Computed values

DD-PBE0 on HSE06 geometries predicts that a hydrogen interstitial neighboring scandium replacing hafnium (Hᵢ–Sc_Hf) in ferroelectric orthorhombic hafnium oxide (charge -1, spin 1/2, about C1 symmetry, nucleus: Hf with 7 O at 2.04 to 2.26 Å, 2.6 Å from the atom with the most spin) (remark: hardly checked against measurements for such a metal; this charge is never the stable one; the electron may be partly the host's own; the orbital term is left out, and may be large; the isotropic part lacks core polarization) has a ¹⁷⁷Hf isotropic hyperfine parameter a_iso of 14.7 MHz and a dipolar ¹⁷⁷Hf hyperfine coupling constant T (A∥ = a_iso + 2T) of 9.43 MHz. PBEsol on HSE06 geometries gives Si on Hf's site next to interstitial O in HfZrO4 in Pc (polar orthorhombic phase, Hf and Zr in alternate (001) planes, charge -1, spin 1/2, about C1 symmetry, nucleus: Hf with 7 O at 2.04 to 2.22 Å, 3.42 Å from the atom with the most spin) (remark: this charge is never the stable one; the isotropic part lacks core polarization) a ¹⁷⁷Hf isotropic hyperfine parameter a_iso of -8.58 MHz and a dipolar ¹⁷⁷Hf hyperfine coupling constant T (A∥ = a_iso + 2T) of 1.37 MHz. DD-PBE0 on HSE06 geometries gives a hydrogen interstitial neighboring aluminum replacing silicon (Hᵢ–Al_Si) in hafnium silicate (HfSiO₄) in I4₁/amd (charge +1, spin 1/2, about C1 symmetry, nucleus: Hf with 8 O at 2.05 to 2.31 Å, 2.2 Å from the atom with the most spin) (remark: the isotropic part lacks core polarization) a ¹⁷⁷Hf isotropic hyperfine parameter a_iso of -13.9 MHz and a dipolar ¹⁷⁷Hf hyperfine coupling constant T (A∥ = a_iso + 2T) of -0.80 MHz. r2SCAN on HSE06 geometries predicts that Hf on Si's site next to Sn on Si's site in alpha-quartz SiO2 in P3221 (charge -1, spin 1/2, about C1 symmetry, nucleus: Hf with 4 O at 1.87 to 1.94 Å, part of the defect, 3.49 Å from the atom with the most spin) (remark: a lower, rearranged state exists; the isotropic part lacks core polarization) has a ¹⁷⁷Hf isotropic hyperfine parameter a_iso of 7.64 MHz and a dipolar ¹⁷⁷Hf hyperfine coupling constant T (A∥ = a_iso + 2T) of 0.22 MHz.